{"formula": "B1 lead sulphide", "case": "neutral lead vacancy, 32-atom cell, Pb-rich growth conditions", "xc": "DFT (LDA)", "remark": "doubtful: it includes the strain energy of another functional's geometry", "E_form [eV]": 2.83}
{"formula": "BiSb5Se3Te6", "sg": "Cm", "case": "neutral Te vacancy (site 5 of 6), 45-atom cell, from the pure elements", "xc": "r2SCAN+D3(BJ)", "E_form [eV]": 1.70}
{"formula": "Mo2TaB6", "sg": "P6/mmm", "case": "neutral boron vacancy (site 2 of 2), vs. pure elements, 36 atoms/cell", "xc": "DFT-PBEsol", "remark": "doubtful", "E_form [eV]": -0.31}
{"formula": "NiPtTe2", "sg": "R3m", "case": "neutral tellurium self-interstitial, vs. pure elements, 28 atoms/cell", "xc": "PBE+D3(BJ)", "E_form [eV]": 0.91}
{"formula": "GaInCdO4", "sg": "Imma", "case": "neutral indium vacancy, vs. pure elements, 28 atoms/cell", "xc": "DFT-PBE", "E_form [eV]": 7.98}
{"formula": "CrFeO3", "sg": "R-3", "case": "neutral Cr vacancy, 40-atom cell, from the pure elements", "xc": "DFT-PBEsol", "remark": "doubtful", "E_form [eV]": 4.29}
{"formula": "Al3ScO6", "sg": "Cm", "case": "neutral oxygen vacancy (next to 3 Al), vs. pure elements, 30 atoms/cell", "xc": "DFT-PBEsol", "remark": "doubtful: it includes the strain energy of another functional's geometry", "E_form [eV]": 6.56}
{"formula": "AlMn2Nb", "sg": "Fm-3m", "case": "neutral niobium vacancy, vs. pure elements, 32 atoms/cell", "xc": "DFT-PBE", "E_form [eV]": 2.88}
{"formula": "half-Heusler SnPtTi", "case": "neutral platinum on the tin site, vs. pure elements, 24 atoms/cell", "xc": "MACE-MPA-0+D3(BJ) (machine-learned potential)", "E_form [eV]": 1.76}
{"formula": "rock-salt thallous chloride", "sg": "Fm-3m", "case": "neutral chlorine vacancy, 32-atom cell, Tl-rich growth conditions", "xc": "DFT-PBEsol", "E_form [eV]": 1.17}
{"formula": "SnHgMg6", "sg": "P4/mmm", "case": "neutral mercury vacancy, vs. pure elements, 32 atoms/cell", "xc": "DFT-PBE", "remark": "doubtful", "E_form [eV]": 1.44}
{"formula": "Hg4CdS5", "sg": "I-4m2", "case": "neutral cadmium self-interstitial, vs. pure elements, 30 atoms/cell", "xc": "DFT (LDA)", "remark": "doubtful: it includes the strain energy of another functional's geometry", "E_form [eV]": 1.98}
{"formula": "Al6P2AsSb3", "sg": "Pmm2", "case": "neutral aluminum vacancy (site 1 of 6), vs. pure elements, 24 atoms/cell", "xc": "DFT-PBE", "remark": "doubtful: it includes the strain energy of another functional's geometry", "E_form [eV]": 4.12}
{"formula": "Ca2SrF6", "sg": "I4/mmm", "case": "neutral fluorine vacancy (10-fold site), vs. pure elements, 36 atoms/cell", "xc": "r2SCAN+D3(BJ)", "remark": "doubtful: it includes the strain energy of another functional's geometry", "E_form [eV]": 7.01}
{"formula": "zinc-blende gallium(III) arsenide", "sg": "F-43m", "case": "neutral hydrogen interstitial, 32-atom cell, Ga-rich growth conditions", "xc": "DFT-PBEsol", "remark": "doubtful", "E_form [eV]": 1.74}
{"formula": "Zn2Hg2CdTe5", "sg": "Cm", "case": "neutral zinc vacancy (site 1 of 2), vs. pure elements, 30 atoms/cell", "xc": "r2SCAN+SOC", "remark": "doubtful: it includes the strain energy of another functional's geometry", "E_form [eV]": 1.66}
{"formula": "SnGeSi14", "sg": "P-42m", "case": "neutral Ge-on-Si antisite (site 4 of 5), 32-atom cell, from the pure elements", "xc": "DFT (r2SCAN)", "remark": "doubtful: it includes the strain energy of another functional's geometry", "E_form [eV]": 0.01}
{"formula": "aluminum antimonide (AlSb)", "sg": "P3m1", "case": "neutral aluminum on the antimony site, (0001) biaxial strain ε = +0.8%, 36-atom cell, Al-rich limit", "xc": "DFT-PBEsol", "remark": "doubtful", "E_form [eV]": 2.22}
{"formula": "NbTaS4", "sg": "P6_3/mmc", "case": "neutral sulfur vacancy (next to 3 Ta), vs. pure elements, 36 atoms/cell", "xc": "PET-OMAD-S (machine-learned potential)", "remark": "doubtful: it includes the strain energy of another functional's geometry", "E_form [eV]": 3.34}
{"formula": "Al3GaO6", "sg": "R3", "case": "neutral gallium on the aluminum site (site 2 of 3), vs. pure elements, 40 atoms/cell", "xc": "DFT-PBE", "remark": "doubtful: it includes the strain energy of another functional's geometry", "E_form [eV]": 3.18}
{"formula": "MoW2TaSe8", "sg": "Pmm2", "case": "neutral selenium on the tungsten site (site 1 of 2), vs. pure elements, 24 atoms/cell", "xc": "PET-MAD-S 1.6 (machine-learned potential)", "remark": "doubtful: it includes the strain energy of another functional's geometry", "E_form [eV]": 4.33}
{"formula": "Ge3Si2C", "sg": "P3m1", "case": "neutral C-on-Si antisite (site 1 of 2), 24-atom cell, from the pure elements", "xc": "PET-OMat-S (machine-learned potential)", "E_form [eV]": 1.17}
{"formula": "MgAl2S2Se2", "sg": "I41md", "case": "neutral Al vacancy, 28-atom cell, from the pure elements", "xc": "PET-MAD-S 1.6 (machine-learned potential)", "E_form [eV]": 5.59}
{"formula": "β-pyrochlore Os2CsO6", "case": "neutral cesium vacancy, vs. pure elements, 36 atoms/cell", "xc": "rev-vdW-DF2", "remark": "doubtful: it includes the strain energy of another functional's geometry", "E_form [eV]": 4.18}